With GGA-PBE, we obtain for hexagonal Sc4Zr3As3 (scandium zirconium arsenide) [P63mc, No. 186] a net magnetic moment of 0.00 μB per atom.
With r²SCAN, we obtain for tetragonal TaBS4 [I41/a, No. 88] a net magnetic moment of 0.00 μB per atom.
Calculations on trigonal BeMoO4 (beryllium molybdate) [P3121, No. 152] with r²SCAN yield a net magnetic moment of 0.00 μB per atom.
With r²SCAN, we obtain for tetragonal KMnBe3As3 (potassium manganese beryllium arsenide) [P4mm, No. 99] a net magnetic moment of 0.00 μB per atom.
Calculations on monoclinic TiAs2S5 [C2, No. 5] with vdW-DF-cx yield a net magnetic moment of 0.00 μB per atom.
Calculations on hexagonal CuTaSe2 (copper tantalum selenide) [P63mc, No. 186] with r²SCAN yield a net magnetic moment of 0.00 μB per atom.
With GGA-PBEsol, we obtain for TaNbN2 [I-42m] a net magnetic moment of 0.00 μB per atom.
Calculations on rhombohedral Na2La2HgO5 (sodium lanthanum mercury oxide) [R-3m, No. 166] with r²SCAN yield a net magnetic moment of 0.00 μB per atom.
Calculations on monoclinic RbMnFeS3 (rubidium manganese iron sulfide) [C2/c, No. 15] with r2SCAN+rVV10 yield a net magnetic moment of 0.00 μB per atom.
Calculations on Ni6SiSe4 [I4/mmm] with r2SCAN+rVV10 (remark: the magnetic order is undecided) yield a net magnetic moment of 0.00 μB per atom.
With GGA-PBE, we obtain for monoclinic LaB3O6 (lanthanum metaborate) [C2/c, No. 15] a net magnetic moment of 0.00 μB per atom.
Calculations on orthorhombic NaLi3Cl4 (sodium lithium chloride) [Cmmm, No. 65] with HSEsol yield a net magnetic moment of 0.00 μB per atom.
Calculations on orthorhombic MnPtO3 (manganese platinum oxide) [Pnma, No. 62] with r2SCAN+rVV10 yield a net magnetic moment of 0.00 μB per atom.
Calculations on vacancy-ordered double perovskite Rb2SnBr6 [Fm-3m] with rev-vdW-DF2 yield a net magnetic moment of 0.00 μB per atom.
Calculations on monoclinic CdS2O7 (cadmium disulfate) [P21, No. 4] with r²SCAN yield a net magnetic moment of 0.00 μB per atom.
Calculations on tetragonal MnNa3PO [P4/nmm, No. 129] with r²SCAN yield a net magnetic moment of 0.00 μB per atom.